DFT results

WC gives Co5 Ni1 in P2/m (under biaxial strain of +1.5% in the (001) plane, other dimensions fixed) a calculated band gap of 0.00 eV.
PBEsol gives Al3 As1 Bi2 Ga3 Sb3 in Cm (P = 4.5 GPa) (remark: doubtful) a mean electron mass of 0.15 electron masses.
PBEsol gives Mo2 Ta2 W1 in Fmmm (-1.5% (001) biaxial strain) a volume of 16.0 Å³ per atom.
PBE+U predicts that Cr3 Li1 Mg1 O7 in P2_1/m has a lattice constant a of 7.546 Å, a lattice constant b of 3.832 Å, a lattice constant c of 9.132 Å and a β of the conventional cell of 99.20 °.